First-principles data

trigonal strontium tantalum oxide Sr4Ta2O9 in P-3c1 was studied in harmonic phonons in HSE06 (as a correction to r²SCAN's), where its HSE06 rms displacement of O along one axis at 298 K equals 0.099 Å and its HSE06 oxygen phonon band center equals 418 1/cm.

Within harmonic phonons in HSE06 (as a correction to r²SCAN's), orthorhombic magnesium tin oxide MgSn2O5 in Cmcm is found to have a HSE06 rms displacement of O along one axis at 298 K of 0.082 Å and a HSE06 oxygen phonon band center of 458 1/cm.

Within harmonic phonons in HSE06 (as a correction to r²SCAN's), rhombohedral Cu3Mg2SbO6 in R-3c is found to have a HSE06 rms displacement of O along one axis at 298 K of 0.074 Å and a HSE06 oxygen phonon band center of 488 1/cm.

Within harmonic phonons in HSE06 (as a correction to r²SCAN's), Gd2S3-type Sc2O3 is found to have a HSE06 rms displacement of O along one axis at 298 K of 0.077 Å and a HSE06 oxygen phonon band center of 429 1/cm.

Within harmonic phonons in HSE06 (as a correction to r²SCAN's), trigonal AlSiO3 in P-31m is found to have a HSE06 rms displacement of O along one axis at 298 K of 0.064 Å and a HSE06 oxygen phonon band center of 545 1/cm.

CaFe2O4-type MgAl2O4 was studied in harmonic phonons in HSE06 (as a correction to r²SCAN's), where its HSE06 rms displacement of O along one axis at 298 K equals 0.062 Å and its HSE06 oxygen phonon band center equals 514 1/cm.

monoclinic Ga2Si2O7 in P21/c was studied in harmonic phonons in HSE06 (as a correction to r²SCAN's), where its HSE06 rms displacement of O along one axis at 298 K equals 0.081 Å and its HSE06 oxygen phonon band center equals 527 1/cm.

Within harmonic phonons in HSE06 (as a correction to r²SCAN's), trigonal ordered Mg0.2Zn0.8O in P3m1 is found to have a HSE06 rms displacement of O along one axis at 298 K of 0.082 Å and a HSE06 oxygen phonon band center of 450 1/cm.

Within harmonic phonons in HSE06 (as a correction to r²SCAN's), rhombohedral Cd2SiO4 in R-3 (remark: relaxed again to a volume 9% larger than its try's) is found to have a HSE06 rms displacement of O along one axis at 298 K of 0.120 Å and a HSE06 oxygen phonon band center of 470 1/cm.